V diffusion along the Σ7 (21-30)[0001] symmetric tilt grain boundary in hcp Ru | DFT (PBEsol) (remark: the same calculation in r2SCAN missed its lab check) | energy of substitutional V relative to the lowest-energy V configuration there: 0.00 eV | energy of the V–vacancy pair on the Ru lattice sites above the V ground-state configuration there: 1.28 eV | energy penalty for V as an interstitial or interstitialcy relative to its most stable state there: 1.28 eV
β-Si3N4(0001) with 6.0 NH2 and 6.0 NH per nm², band of the N-H stretch of hydrogen-bonded NH2 bonded to Hf and Si (one mode per cell) at the reacting site before the step N-HfCl(NH2)2* + NH3 → N-Hf(NH2)3* + HCl (earlier: HfCl4 binds at N-H and loses Cl as HCl, then NH3 replaces the grafted group's Cl with NH2, releasing HCl (twice)), 1.5 nm² cell | r²SCAN+rVV10 | mean bond distance of the stretching bonds: 1.036 Å | Cartesian harmonic force constant k coupling the two atoms along their bond: 32.7 eV/Å² | H-bond length d(H···N): 2.01 Å
m-ZrO2, chlorine-for-oxygen substitution next to a tantalum-for-zirconium substitution, charge state -1, total spin 1/2, O site with CN = 3 (avg. O–Zr 2.09 Å), point group ≈ C1 | PBEsol on HSE06 geometries (remark: this charge is never the stable one) | total spin population on the Cl atoms: 0.03 electrons | total spin population on the O atoms: 0.26 electrons | total spin population on the Ta atoms: 0.52 electrons | total spin population on the Zr atoms: 0.19 electrons
amorphous oxide with a metal composition of In:Ga:Zn = 2:1:2, H atom (of a hydroxyl; nearest O at 0.974 and 2.15 Å; its O has Zn at 1.97 Å (which has 4 O), In at 2.10 Å (5 O)) at an O vacancy holding two H (charge +2; as one H on metal and a hydroxyl; the missing O was bonded to 3 In and 1 Zn; nearest metals Zn at 1.9 Å, In at 2.1 Å, In at 2.2 Å, Ga at 3.7 Å and In at 3.8 Å) | HSE06 on r²SCAN geometries (remark: such values missed their lab check, which had only other elements; a learned potential made the glass) | C_Q (e²qQ/h) of ²H: 0.275 MHz | asymmetry parameter η of the electric field gradient tensor: 0.07